the reaction Ti(HN(CH3)2)(N(CH3)2)2Cp(NH)* → Ti(N(CH3)2)2Cp(NH)* + HN(CH3)2* on N/Ti-terminated TiN(100) was studied in rev-vdW-DF2 (remark: this method puts whole depositions too far uphill), where its ΔE_r (each adsorbed species calculated separately) equals -0.56 eV.
c-[C(CH₂CH₃)CCHCHCH]* + O* → c-[C(CHCH₃)CCHCHCH]* + OH* on Ru(10-15) was studied in optB88-vdW//rev-vdW-DF2 (remark: the same calculation in rev-vdW-DF2 missed its lab check), where its E_a relative to separately adsorbed reactants equals 1.31 eV.
Within harmonic transition-state theory on RPBE//rev-vdW-DF2, the reaction SiH2N(C(CH3)(NCH3))(CH3)* → SiHN(C(CH3)(NCH3))(CH3)* + H* on Si-terminated IrSi(011) (axes b < a < c) (remark: the saddle has no imaginary mode on a rigid slab; the barrier may be too low, as DFT didn't follow the whole path) is found to have a log10 of the rate constant of the forward reaction in s⁻¹ at 200 °C of 10.4, a log10 of the rate constant of the forward reaction in s⁻¹ at 300 °C of 10.9, a log10 of the rate constant of the forward reaction in s⁻¹ at 400 °C of 11.3 and a base-10 logarithm of the per-site reverse rate constant in s⁻¹ at 300 °C and unit coverages of 6.6.
Within ωB97M-V/SMD//B3LYP-D4 with 12 explicit outer waters, the reaction of [Ru(C₂H₃N₃)(H₂O)₅]³⁺ with C₂H₃N₃ in water to yield [Ru(C₂H₃N₃)₂(H₂O)₄]³⁺ and H₂O (ligand, in any protonation state: 1,2,4-triazole) (remark: this method missed its lab check; the method's mean absolute error on like measurements is 1.8 log units) is found to have a base-10 logarithm of the binding constant K at 25 °C of 6.2 and a standard Gibbs free energy of reaction at 25 °C of -35.5 kJ mol⁻¹.
Ag migration by the vacancy mechanism in NiSi [Pnma] (on Si's site, paired with a vacancy of Si, axes b < a < c) was studied in optB86b-vdW on r2SCAN geometries (remark: not checked against measurements; an upper bound; activation energies built on it missed their lab check), where its energy barrier for migration parallel to [010] equals 1.35 eV, its upper limit on the migration energy for diffusion in all three dimensions equals 1.61 eV and its maximum saddle-point energy of the dopant-moving jumps, with the lowest dopant–vacancy pair as zero equals 0.41 eV.
Br⁻ production by DEA to gas-phase C₂H₅Br with C₂H₅ as the neutral fragment (parent molecule: bromoethane) was studied in CCSD(T)//ωB97X-D3(BJ) (remark: not checked against measurements), where its E_th (thermochemical, 0 K) equals -0.32 eV.
AlN:Zn,W (6.25 and 2.08 cat%, respectively), layered hexagonal structure with the layers fixed flat (fully relaxed, single Al₄₄Zn₃WN₄₈ SQS) was studied in r2SCAN+rVV10, where its mean Bader net atomic charge on aluminum equals 2.53 e, its mean Bader net atomic charge on zinc equals 1.16 e, its mean Bader net atomic charge on tungsten equals 2.57 e and its mean Bader net atomic charge on nitrogen equals -2.44 e.
Within ωB97M(2)//PBE0-D3(BJ), the gas-phase reaction Rh(allyl)(CO)2 + NH3 → Rh(NH2)(CO)2 + propene (remark: not checked against measurements; the saddle lies below the separated products; the barrier from the reactants' complex may be much higher) is found to have an apparent enthalpy barrier of the single step at 298 K, relative to infinitely separated reactants of 84.7 kJ mol⁻¹.
Within PBEsol ΔSCF on r2SCAN geometries, an oxygen divacancy in ordered Hf₀.₅Zr₀.₅O₂ [Pc, no. 7] (polar orthorhombic phase, Hf and Zr in alternate (001) planes, charge 0, on the O site with 2 Hf at 2.12 to 2.24 Å and 2 Zr at 2.15 to 2.26 Å, atom: O with 2 Hf at 2.10 to 2.17 Å and 2 Zr at 2.16 to 2.33 Å, 2.4 Å from the defect) (remark: such values missed their lab check) is found to have a ΔE_B(O 1s) relative to the same site in the perfect lattice of 0.10 eV and an O 1s core-level binding energy shift relative to the average over O sites in the perfect crystal of 0.33 eV.
An ordered monolayer of the phosphonic acid C8H19O3P (R-PO(OH)2 → RPO3H* + ½ H2, R = octyl) on bare W(110) was studied in optB88-vdW on rev-vdW-DF2 geometries (remark: this kind of calculation missed its lab check), where its packing density with the lowest energy per molecule among 3.54, 4.04 and 4.72 equals 4.72 molecules/nm².
the first intermediate in the aqueous cleavage of the Si-O bond of SiF3-OB(OH)2 (a cluster model of borosilicate glass) by acid hydrolysis with H3O⁺ (3 further explicit waters, etchant at 1 mol/L, associative path; at this point: adduct) was studied in B3LYP-D4/C-PCM, where its length of the Si–O bond to the leaving group equals 1.631 Å.
Within LAK, CsRh₂As₂ [I4/mmm, no. 139] (r2SCAN-optimized geometry) is found to have a G/A (ballistic) across (001) of 0.0984 ×10¹⁵ S/m², a G/A (ballistic) across (100) of 0.340 ×10¹⁵ S/m², a G/A (ballistic) across (110) of 0.331 ×10¹⁵ S/m², a G/A (ballistic) across (101) of 0.329 ×10¹⁵ S/m² and a G/A (ballistic) across (111) of 0.326 ×10¹⁵ S/m².
The reaction Cl(g) → Cl(surface) on initially bare Cu(111), after adsorbing 18.2 Cl per nm² (0.66 nm² cell) was studied in RPBE//r2SCAN+rVV10 (remark: r2SCAN+rVV10 missed its lab check; a rebuilt layer, which a real surface needn't reach; r2SCAN+rVV10's magnetism here may be an artefact), where its mean energy change of the reaction on going from zero to this coverage equals -2.21 eV.
An O atom (neighbours Ga at 1.85 Å (which has 5 O), In at 2.01 Å (5 O), In at 2.25 Å (6 O)) in a-InGaO (In:Ga = 1:1) (quenched structure 1, no defects, broadening of 1 eV, energy axis shifted so the ZnO peak matches experiment) was studied in r2SCAN with half a core hole (remark: not checked against measurements; a learned potential made the glass), where its absolute height of the 1st of 4 peaks in the oxygen K-edge absorption spectrum equals 1.14 Mb, its peak absorption cross section at the oxygen K edge (2nd peak out of 4) equals 0.83 Mb, its oxygen K-edge X-ray absorption cross section at peak 3 of 4 equals 0.74 Mb and its oxygen K-edge X-ray absorption cross section at peak 4 of 4 equals 0.43 Mb.
the transfer of SiH₃ from adsorbed cyclo[C(CH₂CH₃)(SiH₃)CHCHCHCH] to the Si-terminated (111) face of CoSi₂ to leave an adsorbed EtCp ligand was studied in optB88-vdW//rev-vdW-DF2 (remark: the same calculation in rev-vdW-DF2 missed its lab check), where its transition-state energy relative to the adsorbed reactant equals 0.83 eV and its saddle-point energy with respect to the gaseous reactant equals 0.11 eV.
Within HSE06, interstitial O in non-crystalline In-Zn oxide of metal ratio In:Zn = 1:5 (at a site where it rests at charge 0 as a peroxide ion, with O bonded to Zn at 1.99 Å, In at 2.21 Å, and O bonded to Zn at 2.03 Å, In at 2.20 Å, In at 2.47 Å, Fermi level at the conduction band minimum, against ½O2) (remark: a learned potential made the glass; not checked against measurements, and a related check on crystals missed; one site in one model) is found to have a defect formation energy, q = 0 of 0.70 eV and a defect formation energy, q = -2 of -0.74 eV.